Computed values

La₂Ir₃AuAs₄ (P4̄m2) by r²SCAN -> principal EFG component Vzz at the La site 2.52 ×10²¹ V/m², La quadrupolar asymmetry parameter ηQ 0.49, magnitude of the La quadrupole coupling constant 12.6 MHz, highest nuclear quadrupole resonance frequency of lanthanum 2.62 MHz
HgBiSb (I4mm) by r2SCAN+rVV10 -> theoretical density 9.72 g/cm^3
Tl₃Sm₂TbS₆ (C2/m) by r2SCAN+rVV10 -> minimum terbium–sulfur bond distance d_min 2.76 Å, minimum samarium–sulfur bond distance d_min 2.80 Å, minimum thallium–sulfur bond distance d_min 3.21 Å
Li₄CuH₅ (R3̄m) by HSE -> theoretical Eg^dir 2.00 eV, theoretical Eg (with SOC) 2.00 eV
BaMgAlSn2 (I-4m2) by r²SCAN -> volume-normalized absorption cross section of a small nanosphere in water (400–700 nm) 11 μm²/μm³, volume-normalized absorption cross section of a small nanosphere in water (700–1350 nm) 5.6 μm²/μm³
Ba₃Ag₂Zn (Pnma) by r²SCAN -> principal EFG component Vzz at the Zn site 2.55 ×10²¹ V/m², Zn quadrupolar asymmetry parameter ηQ 0.32, magnitude of the Zn quadrupole coupling constant 7.51 MHz, highest nuclear quadrupole resonance frequency of zinc 2.21 MHz
Zr₂Ni₂Pd₂InAl (P4̄m2) by r²SCAN -> N_4d(EF) of Zr in states/(eV·Zr atom) 0.95, N_3d(EF) of Ni in states/(eV·Ni atom) 0.82, N_4d(EF) of Pd in states/(eV·Pd atom) 0.33, N_5s(EF) of In in states/(eV·In atom) 0.023, N_5p(EF) of In in states/(eV·In atom) 0.40, N_3p(EF) of Al in states/(eV·Al atom) 0.46
BaSbO₂F (Cmcm) by r²SCAN -> electron effective mass 0.91 m_0
TaV₅Mo₆ (Immm) by r²SCAN -> unscreened Drude ħω_p 7.30 eV, smallest eigenvalue of the unscreened plasma frequency tensor 6.88 eV, energy of the lowest plasmon mode 11.20 eV, localized surface plasmon resonance quality factor −ε1/ε2 at 633 nm 0.03, solar absorptance αs (opaque) 33 %, visible light transmission (VLT) through a 10 nm film 15 %
CsTiP2S8 (Cc) by r2SCAN + spin-orbit coupling -> spin-splitting energy ΔE (VB) 0.00 meV, spin splitting ΔCB 3 meV
K₃Li₂RhF₉ (P3̄m1) by r2SCAN shifted to the HSE06 gap -> long-wavelength limit of the optical refractive index n∞ 1.57, high-frequency relative permittivity 2.47, refractive index at 589 nm 1.70, long-wavelength birefringence 0.013, birefringence at a wavelength of 589 nm 0.150, direct optical absorption onset E_onset at 1 μm⁻¹ 2.22 eV
Y5Cu (C2/m) by r²SCAN -> yttrium 4d occupation number per atom 2.1, occupied Y 4d band centre relative to EF -1.07 eV, copper 3d occupation number per atom 9.7, occupied Cu 3d band centre relative to EF -3.09 eV